First-principles data

transition-state theory on HSE06//r²SCAN+rVV10 predicts that a single Na adatom on bare GaN(10-10) (remark: the same calculation in r2SCAN+rVV10 missed its lab check on barriers; the prefactor is assumed, and may be tenfold off) has an adatom hop rate per path along the second-easiest diffusion direction at 25 °C of 0.039 s⁻¹, an adatom hop rate per path along the second-easiest diffusion direction at 100 °C of 35 s⁻¹, an adatom hop rate per path along the second-easiest diffusion direction at 250 °C of 88000 s⁻¹ and an adatom hop rate per path along the second-easiest diffusion direction at 400 °C of 7.2e+06 s⁻¹. transition-state theory on rev-vdW-DF2 with r²SCAN+rVV10's prefactor gives a single Co adatom on bare rutile TiO2(110) (remark: the same calculation in r2SCAN+rVV10 missed its lab check on barriers; the adatom is metastable, as it's lower once it enters or rearranges the surface; depends on the slab's thickness) an adatom hop rate per path along the second-easiest diffusion direction at 25 °C of 0.00053 s⁻¹, an adatom hop rate per path along the second-easiest diffusion direction at 100 °C of 0.95 s⁻¹, an adatom hop rate per path along the second-easiest diffusion direction at 250 °C of 4900 s⁻¹ and an adatom hop rate per path along the second-easiest diffusion direction at 400 °C of 560000 s⁻¹. transition-state theory on RPBE with PBEsol's prefactor gives a palladium adatom on rhodium (110) (remark: the same calculation in r2SCAN+rVV10 missed its lab check on barriers) an adatom hop rate per path along the second-easiest diffusion direction at 25 °C of 1.1e-06 s⁻¹, an adatom hop rate per path along the second-easiest diffusion direction at 100 °C of 0.0051 s⁻¹, an adatom hop rate per path along the second-easiest diffusion direction at 250 °C of 80 s⁻¹ and an adatom hop rate per path along the second-easiest diffusion direction at 400 °C of 17000 s⁻¹. transition-state theory on PBEsol gives a single Ge adatom on Ge(100)-(2×1), with one H on each dimer atom (remark: the same calculation in r2SCAN+rVV10 missed its lab check on barriers; the prefactor is assumed, and may be tenfold off) an adatom hop rate per path along the second-easiest diffusion direction at 25 °C of 5.5e-07 s⁻¹, an adatom hop rate per path along the second-easiest diffusion direction at 100 °C of 0.0047 s⁻¹, an adatom hop rate per path along the second-easiest diffusion direction at 250 °C of 150 s⁻¹ and an adatom hop rate per path along the second-easiest diffusion direction at 400 °C of 51000 s⁻¹. transition-state theory on r²SCAN+rVV10 predicts that an individual Ge atom on an uncovered AlN(10-10) substrate (remark: this method missed its lab check on barriers; assumes that the spin changes freely along the path) has an adatom hop rate per path along the second-easiest diffusion direction at 25 °C of 2.5e-14 s⁻¹, an adatom hop rate per path along the second-easiest diffusion direction at 100 °C of 5.6e-09 s⁻¹, an adatom hop rate per path along the second-easiest diffusion direction at 250 °C of 0.0069 s⁻¹ and an adatom hop rate per path along the second-easiest diffusion direction at 400 °C of 16 s⁻¹.